Simulation summary

* Cd2MgS3 [No. 36]: r²SCANh clamped-ion dielectric permittivity ε(∞) 4.57, minimum optical phonon frequency at q = 0 50 cm⁻¹, maximum zone-center phonon frequency with LO-TO splitting 381 cm⁻¹
* HgCdTe2 [R3m]: HSE06+D3 clamped-ion dielectric permittivity ε(∞) 9.15, minimum optical phonon frequency at q = 0 22 cm⁻¹, maximum zone-center phonon frequency with LO-TO splitting 166 cm⁻¹
* BaSr3Ti4O12 [I4mm]: r²SCANh clamped-ion dielectric permittivity ε(∞) 5.12, minimum optical phonon frequency at q = 0 -67 cm⁻¹, maximum zone-center phonon frequency with LO-TO splitting 809 cm⁻¹
* Zn2SiTe4 [No. 82]: HSEsol clamped-ion dielectric permittivity ε(∞) 8.50, minimum optical phonon frequency at q = 0 60 cm⁻¹, maximum zone-center phonon frequency with LO-TO splitting 394 cm⁻¹
* R-Nb2O5: r²SCAN0 clamped-ion dielectric permittivity ε(∞) 4.14, minimum optical phonon frequency at q = 0 132 cm⁻¹, maximum zone-center phonon frequency with LO-TO splitting 1040 cm⁻¹
* RuZnLaSrO6 [No. 7]: HSE06, on the structure from r²SCAN clamped-ion dielectric permittivity ε(∞) 5.31
* Sc3Al5O12 [Ia-3d]: HSE06+D3 clamped-ion dielectric permittivity ε(∞) 3.51, minimum optical phonon frequency at q = 0 139 cm⁻¹, maximum zone-center phonon frequency with LO-TO splitting 951 cm⁻¹
* Al2Ge2O7 [No. 15]: r2SCAN meta-GGA clamped-ion dielectric permittivity ε(∞) 2.96, minimum optical phonon frequency at q = 0 105 cm⁻¹, maximum zone-center phonon frequency with LO-TO splitting 1037 cm⁻¹
* Ba2TiOF6 [Cc]: HSE06 hybrid DFT clamped-ion dielectric permittivity ε(∞) 2.58, minimum optical phonon frequency at q = 0 59 cm⁻¹, maximum zone-center phonon frequency with LO-TO splitting 947 cm⁻¹
* MoIn3O7 [No. 4]: HSE06, on the structure from r²SCAN+U clamped-ion dielectric permittivity ε(∞) 5.05
* BaBiO5N [No. 8]: r²SCANh clamped-ion dielectric permittivity ε(∞) 3.26, minimum optical phonon frequency at q = 0 17 cm⁻¹, maximum zone-center phonon frequency with LO-TO splitting 1521 cm⁻¹
* Zn3La4O9 [No. 62]: r²SCAN0 clamped-ion dielectric permittivity ε(∞) 4.05, minimum optical phonon frequency at q = 0 28 cm⁻¹, maximum zone-center phonon frequency with LO-TO splitting 698 cm⁻¹
* BiAlB2O6 [No. 5]: PBE0 clamped-ion dielectric permittivity ε(∞) 2.73, minimum optical phonon frequency at q = 0 111 cm⁻¹, maximum zone-center phonon frequency with LO-TO splitting 1519 cm⁻¹
* α-V2Zn2O7 [No. 15]: r2SCAN meta-GGA clamped-ion dielectric permittivity ε(∞) 4.15, minimum optical phonon frequency at q = 0 74 cm⁻¹, maximum zone-center phonon frequency with LO-TO splitting 997 cm⁻¹, lowest IR-active phonon frequency 152 cm⁻¹, static birefringence 0.29
* TaSr2Na3O6 [No. 70]: PBE0 clamped-ion dielectric permittivity ε(∞) 3.13, minimum optical phonon frequency at q = 0 61 cm⁻¹, maximum zone-center phonon frequency with LO-TO splitting 679 cm⁻¹
* β-TiAl2O5: HSE06 hybrid DFT clamped-ion dielectric permittivity ε(∞) 3.63, minimum optical phonon frequency at q = 0 162 cm⁻¹, maximum zone-center phonon frequency with LO-TO splitting 975 cm⁻¹